First-principles data

According to transition-state theory with Eckart tunneling on ωB97M-V//ωB97X-D3(BJ), the gas-phase oxidative addition Rh(MeCp) + H2O → RhH(MeCp)(OH) (remark: this method missed its lab check on rates; needs a change of spin, so may be far slower; may be far slower at low pressure) has a log10 of the rate constant in cm³ molecule⁻¹ s⁻¹ (100 °C, singlet path, high-pressure limit) of -18.5, a log10 of the rate constant in cm³ molecule⁻¹ s⁻¹ (200 °C, singlet path, high-pressure limit) of -17.6, a log10 of the rate constant in cm³ molecule⁻¹ s⁻¹ (300 °C, singlet path, high-pressure limit) of -16.9 and a log10 of the rate constant in cm³ molecule⁻¹ s⁻¹ (400 °C, singlet path, high-pressure limit) of -16.4. According to rev-vdW-DF2//r²SCAN+rVV10, (1-ethyl-1,4-cyclohexadiene)(ethylbenzene)ruthenium adsorbed on a full inhibitor layer of pyridine (bound by pyridine → C5H4N* + ½ H2; 4.5 per nm²) on bare TiN(100) (1.78 nm² cell) (remark: not checked against measurements; its electronic state is in doubt) has a molecular adsorption energy (negative if bound) of -0.53 eV. According to ωB97M-V//ωB97X-D3(BJ), the gas-phase dissociative ionization e⁻ + c-C5F10 → C5F9 (SMILES F[C]1C(F)(F)C(F)(F)C(F)(F)C1(F)F) + F⁺ + 2 e⁻ (parent molecule: decafluorocyclopentane) has a thermochemical threshold energy at 0 K of 22.20 eV. At the rev-vdW-DF2 level, AlCl3 on Mo(110) bearing a (2×1) half layer of O at threefold sites (coverage 0.89 per nm², reacted: split into AlCl2 (on O) and Cl (on Mo), 1 Al-Cl bond opened) (remark: not checked against measurements; counts from the monomer, though the vapour can be largely dimers; other products may be lower) shows a reactive adsorption energy from the gas (negative if exothermic) of -2.60 eV. According to HSE06-D3(BJ)//r²SCAN+rVV10, the reaction ZnCl2(TMEDA)* + 2 H* (on O) → Zn vacancy holding 2 H + ZnCl2(TMEDA)(g) (TMEDA = tetramethylethylenediamine) at a top Zn atom (originally bonded to 3 O) on pristine wurtzite ZnO(10-10) (A = 1.34 nm² per surface cell) (remark: not checked against measurements; a state may be metastable) has a desorption energy of the etch product of 3.03 eV. At the LC-ωPBE-D3(BJ)/SMD//B3LYP-D4 level, the aqueous reaction H2O + Zn(OH)(OSn(OH)3)(H2O)2 → Sn(OH)4 + Zn(OH)2(H2O)2 (undissociated molecules at 1 mol/L in pure water, no explicit solvent) (remark: checked against only a few measurements) shows a Gibbs energy of reaction at 25 °C of -1.9 kJ/mol. At the HSE06 hybrid DFT level, C incorporated on the B sublattice (CB) in c-BN (charge 0, spin 1/2, about C3v symmetry, nucleus: B with 4 N at 1.55 to 1.56 Å, 2.35 Å from the atom with the most spin, mean of 3 alike) (remark: this charge is never the stable one; in a test radical the isotropic part was over 25% off the all-electron value) shows a principal ¹¹B hyperfine value (smallest in size) of 15.8 MHz, a principal ¹¹B hyperfine value (middle in size) of 17.6 MHz, a principal ¹¹B hyperfine value (largest in size) of 20.4 MHz and a core-polarization part of the isotropic ¹¹B hyperfine coupling of -0.64 MHz. At the ωB97M-V/SMD//B3LYP-D4 level, the aqueous reaction Si(CH3)2(NH2)(NHSiH3) + H2O → Si(OH)(CH3)2(NH2) + SiH3(NH2) (undissociated molecules at 1 mol/L in pure water, no explicit solvent) (remark: checked against only a few measurements) shows a Gibbs energy of reaction at 25 °C of -42.0 kJ/mol and an electronic energy of reaction of -28.7 kJ/mol. According to transition-state theory on ωB97M-V//r²SCAN+rVV10, the reaction N-H* + SiH3(NiPr2) → N-SiH3* + HNiPr2 (first ligand exchange) on β-Si3N4(0001) bearing 6.0 NH2 groups and 6.0 NH groups per nm² (lateral cell area of 1.50 nm²) (remark: r2SCAN+rVV10 missed its lab check on barriers) has a log10 of the rate constant of crossing the barrier in s⁻¹ (from the adsorbed state, 100 °C) of -7.4, a log10 of the rate constant of crossing the barrier in s⁻¹ (from the adsorbed state, 200 °C) of -3.3, a log10 of the rate constant of crossing the barrier in s⁻¹ (from the adsorbed state, 300 °C) of -0.6 and a log10 of the rate constant of crossing the barrier in s⁻¹ (from the adsorbed state, 400 °C) of 1.3. At the ωB97M-V//r²SCAN+rVV10 level, AlMe2Cl on Cl-terminated Ge(100)-(2×1) with one Cl per dimer atom (molecular adsorbate, areal density 0.78 nm⁻²) (remark: not checked against measurements; counts from the monomer, though the vapour can be largely dimers; at best metastable, as a reacted form is lower in r2SCAN+rVV10) shows an adsorption energy (negative if bound) of -0.71 eV. According to r2SCAN meta-GGA, an In atom (bonded to 5 O and 1 H; to 6 O without the defect; 2.00 Å from the defect) at an O vacancy holding two H (charge 0; as two H on metals; the missing O was bonded to 2 In, 1 Ga and 1 Zn; nearest metals Zn at 2.0 Å, Ga at 2.4 Å, In at 2.5 Å, In at 2.5 Å and Ga at 3.3 Å) in low-density a-InGaZnO4 (ρ = 4.75 g/cm³) (remark: not checked against measurements; a learned potential made the glass; with the core hole its sign may differ) has an initial-state In 1s binding-energy shift (relative to its element's mean in the defect-free film) of -0.08 eV and an initial-state In 1s binding-energy shift (relative to the same atom without the defect) of 0.13 eV. According to B3LYP-D4/C-PCM with 12 explicit outer waters, the dication [GaCl(H2O)5]²⁺ in water (six-coordinate octahedral, total spin 0) has a mean bond length from Ga to Cl of 2.284 Å, a mean bond length from Ga to water of 2.033 Å, a number of hydrogen bonds donated to the outer waters of 9 and a number of hydrogen bonds accepted from the outer waters of 1. According to transition-state theory on r²SCAN+rVV10, the reaction Mo(cht)(CO)3 → Mo(cht)(CO)2* + CO (Mo(cht)(CO)3 = tricarbonyl(cycloheptatriene)molybdenum) on amorphous TiO2 with 4.1 OH per nm² (1.46 nm² cell, gas at 10 Pa) (remark: this method missed its lab check on sticking probabilities; one patch of a glass that a learned potential made; with estimated vibrations) has a Arrhenius activation energy of the reaction from the adsorbed state (250 °C) of 1.58 eV, a log10 of the prefactor of the reaction from the adsorbed state in s⁻¹ (250 °C) of 12.7, a log10 of the rate constant of the reaction from the adsorbed state in s⁻¹ (250 °C) of -2.5, a log10 of the reverse rate constant in s⁻¹ (250 °C) of 8.4 and a log10 of the reaction probability per collision (250 °C) of -11.4. According to r²SCAN+rVV10, indium-doped tetragonal HfO2 (space group P42/nmc) with In on 18.8% of its cation sites and compensating vacancies on 4.69% of its O sites (zero stress, one Hf26In6O61 special quasirandom structure (SQS)) (remark: the tetragonal cell is distorted, and is tetragonal only on average) has a mean Bader charge of In of 2.00 e, a mean Bader charge of Hf of 2.73 e and a mean Bader charge of O of -1.36 e. According to r2SCAN meta-GGA, an O atom (bonded to 3 In and 1 Zn; 3.09 Å from the defect) at an O vacancy (charge +2; the missing O was bonded to 3 In; nearest metals In at 2.5 Å, In at 2.5 Å, In at 2.5 Å, In at 3.3 Å and Zn at 3.4 Å) in a-In–Ga–Zn–O with cation ratio In:Ga:Zn = 2:1:2 (remark: not checked against measurements; a learned potential made the glass; includes a lasting rearrangement of the glass; without the cell's charged background, about 0.2 eV higher per unit of positive charge; with the core hole its sign may differ) has an initial-state O 1s binding-energy shift (relative to its element's mean in the defect-free film) of 0.39 eV and an initial-state O 1s binding-energy shift (relative to the same atom without the defect) of 0.27 eV. At the r²SCAN+rVV10//rev-vdW-DF2 level, the decomposition of surface-bound NH2N to surface-bound NH2 and nitrogen adatom on Ru(10-15) (remark: not checked against measurements) shows a reaction energy (each species adsorbed separately) of -2.15 eV. According to RPBE//rev-vdW-DF2, CHCHC(CHC)CHCH adsorbed on the Co(0001) surface (remark: the same calculation in rev-vdW-DF2 missed its lab check) has a formation energy (against CH4(g) and H2(g)) of 10.22 eV. At the optB88-vdW//rev-vdW-DF2 level, TaF* → Ta* + F* on Si-terminated TaSi2(10-12) (remark: the same calculation in rev-vdW-DF2 missed its lab check; the top lies below the separated reactants or products) shows an activation barrier from the adsorbed reactant of 1.23 eV. At the r2SCAN meta-GGA level, La at an Ta site in a-TaN (averaged over the different sites) (remark: not checked against measurements; a learned potential made the glass; other atoms move most in some hops; some hops don't start from their lowest state; sites were chosen for an easy hop of the host's atom) shows a barrier to hop into a neighbouring Ta vacancy of 0.10 eV. According to PBEsol + Boltzmann transport, D022 Al3Hf(112) with a flat, clean surface (primitive surface cell) (remark: the same calculation in r2SCAN missed its lab check on pure metals) has a diffuseness 1 - p of electron scattering (share of drift momentum lost, 0 if specular) of 0.712, an added resistivity times thickness per surface of a thick film (averaged over current directions) of 18.83 μΩ cm nm, an added resistivity times thickness per surface of a thick film (current along [11-1]) of 20.13 μΩ cm nm, an added resistivity times thickness per surface of a thick film (current along [1-10]) of 17.52 μΩ cm nm, a diffuseness 1 - p of electron scattering (share of drift momentum lost, 0 if specular) (before relaxation) of 0.697 and an added resistivity times thickness per surface of a thick film (if it were fully diffuse) of 26.44 μΩ cm nm. According to RPBE on r²SCAN+rVV10 geometries, a tetragonal P4mm BaTiO3(001) slab between two Ni-terminated NiAl(001) contacts held at the same potential (16 cation planes thick, ending in TiO2 below and BaO above, CsCl-type NiAl strained to fit the film, abrupt single-domain model, polarized toward the top interface) (remark: the same calculation in HSE06 missed its lab check; a band edge is near the Fermi level in r2SCAN+rVV10, so carriers may spill into the film) has an electron barrier (interface that the polarization points away from) of 0.21 eV, an electron barrier (interface that the polarization points toward) of 0.20 eV, a hole barrier (interface that the polarization points away from) of 1.70 eV and a hole barrier (interface that the polarization points toward) of 1.70 eV. According to B2GP-PLYP-D3(BJ)//ωB97X-D3(BJ), gaseous TiCl(NMe2)2 (name: chlorobis(dimethylamido)titanium) (remark: not checked against measurements) has a vertical ionization energy of 6.31 eV and an adiabatic ionization energy of 6.21 eV. According to r²SCAN+rVV10//rev-vdW-DF2, the reaction Ir(cod)* → Ir(cyclo[CCH2CH2CHCHCH2CH2CH])* + H* on Ir(211) (cod: 1,5-cyclooctadiene) (remark: this method puts whole depositions too far uphill) has a reaction energy (each species adsorbed separately) of -0.75 eV. According to B3LYP-D4/C-PCM, the second intermediate in the aqueous cleavage of the Si-Si bond of Si(OH)-Si at a corner of a ten-atom cage cut from silicon and capped with H, as on a (111) face (a cluster model of silicon) by HF (3 further explicit waters, etchant at 1 mol/L, associative path; at this point: with the bond broken and a new group on the center) has a Si-Si distance (bond to the leaving group) of 4.146 Å, a Si-F distance (new bond) of 1.641 Å and an angle between the new bond and the bond to the leaving group of 143 degrees. According to HSE06 on r²SCAN geometries, the coherent twin interface on the (111) plane in ZnTe (space group F-43m, cubic) (rotation-type twin, compressed by 3% perpendicular to the fault plane, constant-stress enthalpy including the work term) has a step in an electron's potential energy across the fault (going towards the cation face) of -0.011 eV. According to RPBE, the (411) twinning boundary in β-phase Sn (remark: not checked against measurements) has a work of separation of 0.48 J/m². At the DFT-LDA level, LaYbO3 with the ilmenite structure (fully optimized at 0 GPa) (remark: not checked against measurements; the ilmenite-type cell's phonons weren't tested) shows an energy relative to the perovskite phase of 375.2 meV per formula unit. According to harmonic transition-state theory on optB88-vdW//rev-vdW-DF2, the reaction Si2H6* → SiH3SiH2* + H* on Si-terminated CoSi2(111) precovered with 3.6 CO per nm² (1.12 nm² cell) (remark: the same calculation in rev-vdW-DF2 missed its lab check on clean surfaces' barriers) has a log10 of the forward rate constant in s⁻¹ (200 °C) of 5.3, a log10 of the forward rate constant in s⁻¹ (300 °C) of 6.4, a log10 of the forward rate constant in s⁻¹ (400 °C) of 7.1, a log10 of the backward rate constant in s⁻¹ (300 °C, per site at unit coverages) of 3.8 and a log10 of the reaction probability per collision from the gas (300 °C, if the layer doesn't block it) of -4.7. At the harmonic transition-state theory on rev-vdW-DF2 level, Ta(CH3O)3(NH2)* → Ta(CH3O)3* + NH2* on TaN(10-11) (ε phase, N-term.) (remark: this method missed its lab check on barriers) shows a log10 of the forward rate constant in s⁻¹ (200 °C) of 6.1, a log10 of the forward rate constant in s⁻¹ (300 °C) of 7.6, a log10 of the forward rate constant in s⁻¹ (400 °C) of 8.7 and a log10 of the backward rate constant in s⁻¹ (300 °C, per site at unit coverages) of 4.4. According to ωB97M-V/C-PCM//B3LYP-D4, Si–F bond cleavage in Si(OH)F2-F by OH⁻ in aqueous solution (with 3 extra explicit water molecules and 1 M etchant, via an associative route) (remark: this method missed its lab check; the change with temperature is unreliable) has a log10 of the Eyring rate per bond in s⁻¹ (80 °C, 1 mol/L of etchant) of 5.5. At the PBE0-D3(BJ)//ωB97X-D3(BJ) level, gaseous BClBr (name: bromochloroboron) shows an adiabatic ionization energy of 7.32 eV. According to RPBE on r²SCAN geometries, solute Mo atoms in Re (space group P6_3/mmc, hexagonal) (remark: the same calculation in r2SCAN missed its lab check on differences between solutes) has an equilibrium activation energy of diffusion by vacancies, from its most stable site of 4.57 eV.